Calculated properties

| compound | space group | system | theory | remark | calculated band gap [eV] |
|---|---|---|---|---|---|
| ordered Ge$_{0.5}$Si$_{0.5}$C | R3m, rhombohedral | shear strain of +1.2% between the [1-100] and [0001] directions | r²SCAN | - | 0.5 |
| La$_{5}$YMo$_{2}$O$_{12}$ | P1, triclinic | - | PBEsol | not the ground state; doubtful: the gap is so narrow that the bands may be crossed or inverted | 0.1 |
| Pb4Zn2Se5Te | P-3m1 | on the lattice of Pb4Cd2Se5Te | HSE12 | - | 0.5 |
| V$_{3}$S$_{2}$ | I4/mmm, tetragonal | constrained to the Ta$_{3}$S$_{2}$ lattice | PBEsol+DMFT | - | 0.0 |
| KHClI | Pm, monoclinic | at 8 GPa | HSE06 | - | 4.3 |
| LuCr$_{2}$Si$_{2}$ | I4/mmm, tetragonal | - | HSE06 | - | 0.0 |
| In$_{3}$PTe$_{2}$ | I4/mmm, tetragonal | - | HSE06 | - | 0.0 |
| Pb$_{3}$Zn$_{2}$Te$_{5}$ | R3m, rhombohedral | - | HSE06 | - | 1.4 |
| BeZn$_{2}$Se$_{3}$ | Imm2, orthorhombic | constrained to the BeZn$_{2}$S$_{3}$ lattice | HSE06 | - | 3.2 |
| SrIn$_{2}$I$_{4}$ | C2/m, monoclinic | at 2 GPa | r2SCAN+SOC | - | 2.3 |
| Sc$_{3}$CoAl$_{3}$Sn$_{2}$ | P-62m, hexagonal | - | PBEsol | - | 0.0 |
| Al$_{4}$GeO$_{8}$ | C2/m, monoclinic | uniaxial strain ε = -2% along [100] | DSH | - | 8.0 |